Calculated properties

crystal, space group, theory, result
C12H10N2PtS2, C2/c, r2SCAN+rVV10, elastic tensor component C44 2.5 GPa; elastic tensor component C55 2.6 GPa; elastic tensor component C66 9.9 GPa; elastic tensor component C15 2.6 GPa; elastic tensor component C25 2.3 GPa; elastic tensor component C35 -1.7 GPa
GaSeF, Pnnm, r2SCAN+rVV10, elastic tensor component C11 51.3 GPa; elastic tensor component C12 16.0 GPa; elastic tensor component C13 33.1 GPa; elastic tensor component C22 49.9 GPa; elastic tensor component C23 17.6 GPa; elastic tensor component C33 109 GPa
Sr2Pt2In3Sn, Cm, r²SCAN, elastic tensor component C46 0.4 GPa
Cu2GaAlSe2S2, C2, r²SCAN, elastic tensor component C44 47.2 GPa; elastic tensor component C55 21.6 GPa; elastic tensor component C66 48.0 GPa; elastic tensor component C15 0.6 GPa; elastic tensor component C25 -0.3 GPa; elastic tensor component C35 -0.1 GPa
Ca6Co3RhO12, P-1, r2SCAN+U, elastic tensor component C44 74.3 GPa; elastic tensor component C55 74.6 GPa; elastic tensor component C66 69.7 GPa; elastic tensor component C14 2.9 GPa; elastic tensor component C15 5.8 GPa; elastic tensor component C16 10.8 GPa
HfTi2N4, Cmcm, r²SCAN, elastic tensor component C11 661 GPa; elastic tensor component C12 108 GPa; elastic tensor component C13 137 GPa; elastic tensor component C22 493 GPa; elastic tensor component C23 179 GPa; elastic tensor component C33 410 GPa
Hf2FeGe2, C2/m, r²SCAN, elastic tensor component C44 87.1 GPa; elastic tensor component C55 77.7 GPa; elastic tensor component C66 99.9 GPa; elastic tensor component C15 -7.9 GPa; elastic tensor component C25 8.9 GPa; elastic tensor component C35 6.9 GPa
Ti6CON, P42nm, r²SCAN, elastic tensor component C11 282 GPa; elastic tensor component C12 212 GPa; elastic tensor component C13 102 GPa; elastic tensor component C33 426 GPa; elastic tensor component C44 143 GPa; elastic tensor component C66 140 GPa
Y6Rh5Ga, Immm, r²SCAN, elastic tensor component C44 36.8 GPa; elastic tensor component C55 37.7 GPa; elastic tensor component C66 37.8 GPa
Nb4InB2S, P-6m2, r²SCAN, elastic tensor component C11 305 GPa; elastic tensor component C12 82.5 GPa; elastic tensor component C13 107 GPa; elastic tensor component C33 285 GPa; elastic tensor component C44 127 GPa
zinc tellurite, Pbca, r²SCAN, elastic tensor component C11 93.7 GPa; elastic tensor component C12 73.6 GPa; elastic tensor component C13 25.7 GPa; elastic tensor component C22 155 GPa; elastic tensor component C23 29.8 GPa; elastic tensor component C33 65.3 GPa
Ta10SeS3, P4mm, r2SCAN+rVV10, elastic tensor component C11 268 GPa; elastic tensor component C12 143 GPa; elastic tensor component C13 44.4 GPa; elastic tensor component C33 110 GPa; elastic tensor component C44 37.9 GPa; elastic tensor component C66 111 GPa